First-principles data

## TbRhSi3 [I4mm], electrons
DFT-HSE06 results
S (900 K, doping 1e+18 cm⁻³): 4 μV K⁻¹
S (900 K, doping 1e+19 cm⁻³): 4 μV K⁻¹
S (900 K, doping 1e+20 cm⁻³): 4 μV K⁻¹
S (900 K, doping 1e+21 cm⁻³): 5 μV K⁻¹

## Cu2 Ge1 Se4 Sr1 [Ama2]
DFT-r2SCAN results
elastic modulus c11: 95.7 GPa
elastic modulus c12: 31.5 GPa
elastic modulus c13: 32.8 GPa
elastic modulus c22: 69.7 GPa
elastic modulus c23: 18.9 GPa
elastic modulus c33: 97.0 GPa

## As1 Ca4 O1 P1 [I4mm]
DFT-r2SCAN results
highest longitudinal piezoelectric constant e: 0.98 C/m2
maximum longitudinal piezoelectric strain coefficient: 9.8 pC/N
maximum shear piezoelectric coefficient d: 9.2 pC/N
magnitude of the hydrostatic piezoelectric coefficient dh: 5.5 pC/N
longitudinal piezoelectric g constant maximised over direction: 49.6 mV m/N
largest electromechanical coupling k_t²: 4.3 %

## La1 N3 Ta1 [Cm]
DFT-r2SCAN results
highest longitudinal piezoelectric constant e: 3.99 C/m2
maximum longitudinal piezoelectric strain coefficient: 44.7 pC/N
maximum shear piezoelectric coefficient d: 48.7 pC/N
magnitude of the hydrostatic piezoelectric coefficient dh: 29.4 pC/N
longitudinal piezoelectric g constant maximised over direction: 111 mV m/N
largest electromechanical coupling k_t²: 25.2 %

## YZnSbO [P4/nmm]
DFT-r2SCAN results
effective LO phonon energy ħω_LO: 31 meV

## In2 Te3 [Imm2], electrons
HSE06 + SOC results
S (900 K, doping 1e+18 cm⁻³): -492 μV K⁻¹
S (900 K, doping 1e+19 cm⁻³): -328 μV K⁻¹
S (900 K, doping 1e+20 cm⁻³): -213 μV K⁻¹
S (900 K, doping 1e+21 cm⁻³): -103 μV K⁻¹

## Be1 Ca2 Ge2 O7 [P-42_1m]
DFT-r2SCAN results
one-dimensional rms displacement of Ca atoms at 0 K: 0.052 Å
one-dimensional rms displacement of Be atoms at 0 K: 0.060 Å
one-dimensional rms displacement of Ge atoms at 0 K: 0.036 Å
one-dimensional rms displacement of O atoms at 0 K: 0.061 Å

## B3 Cd5 F1 O9 [Cm]
DFT-r2SCAN results
Fröhlich α (electrons): 2.44
electron polaron stabilization energy: 112 meV
conduction-band polaron mass: 0.63 m_0
Fröhlich coupling constant α for holes: 11.4
effective LO phonon energy ħω_LO: 44 meV

## Cs1 S8 Sc5 [C2/m]
DFT-r2SCAN results
F_vib(50 K): 39 meV/atom
F_vib(100 K): 37 meV/atom
F_vib(200 K): 22 meV/atom
F_vib(298 K): -3 meV/atom
F_vib(600 K): -121 meV/atom
F_vib(1000 K): -336 meV/atom

## Ba1 Fe1 La2 S5 [I4/mcm]
r2SCAN+U and PBEsol+U results
ν of the strongest IR band: 133 cm^-1
band strength A of the most intense IR absorption: 1537 km/mol
sum of IR intensities: 6511 km/mol
maximum polar-mode LO frequency ωLO: 369 cm^-1

## Fe1 Mn1 Se2 [P-4m2], temp. 300 K
r2SCAN+rVV10 results
median phonon MFP for thermal transport: 55 nm
v_median of heat-carrying phonons: 1.8 km/s
median τ of heat-carrying phonons: 28 ps

## Cr1 Mo1 S2 Se2 [P-6m2], temp. 300 K
r2SCAN+rVV10 results
frequency ω at which the normalized cumulative κL of 100 nm grains reaches 50%: 101 cm^-1
frequency ω at which the normalized cumulative κL of 100 nm grains reaches 90%: 169 cm^-1

## Al1 Co1 Ru1 Ti1 [F-43m]
DFT-r2SCAN results
one-dimensional rms displacement of Ti atoms at 0 K: 0.038 Å
one-dimensional rms displacement of Co atoms at 0 K: 0.037 Å
one-dimensional rms displacement of Ru atoms at 0 K: 0.030 Å
one-dimensional rms displacement of Al atoms at 0 K: 0.045 Å

## Cr2 Hf1 O9 Sr3 [C2]
r2SCAN+U and HSE06 results
highest longitudinal piezoelectric constant e: 1.07 C/m2
maximum longitudinal piezoelectric strain coefficient: 3.7 pC/N
maximum shear piezoelectric coefficient d: 4.8 pC/N
magnitude of the hydrostatic piezoelectric coefficient dh: 2.7 pC/N
longitudinal piezoelectric g constant maximised over direction: 12.5 mV m/N
largest electromechanical coupling k_t²: 1.2 %

## Ge1 Se2 [Fdd2]
DFT-HSE06 results
electronic part of the relative permittivity (εel): 5.79
refractive index (RI): 2.41
refractive index anisotropy (Δn): 0.183
reflectance in the transparent region below the gap: 0.171
electronic polarizability αe: 12.8 Å³ per formula unit
experiment: Ge1 Se2 (phase not stated): refractive index = 2.83 (at 589 nm, middle principal value)

## CaMoN3 [C2/m], at 300 K
DFT-r2SCAN results
median phonon MFP for thermal transport: 27 nm
v_median of heat-carrying phonons: 3.3 km/s
median τ of heat-carrying phonons: 7.3 ps